Calculated properties

rev-vdW-DF2 run on gaseous Hf2(C6H15NSi)2(NMe2)4 (C6H15NSi has SMILES CC(C)(C)[Si](C)(C)[N-2]), from the crystal with space group P21/c, 2 formula units per primitive cell finished: harmonic wavenumber of the lowest-frequency vibrational mode = 12 cm-1
rev-vdW-DF2 run on gaseous Ga(py)I3, from the crystal structure (P-1, Z = 2, primitive cell) finished: harmonic wavenumber of the lowest-frequency vibrational mode = 7 cm-1
rev-vdW-DF2 run on gaseous MgC17H33NO3, the monomer of Mg2(thd)2(dmamp)2, from the crystal with space group P-1, 1 formula unit per primitive cell finished: harmonic wavenumber of the lowest-frequency vibrational mode = 14 cm-1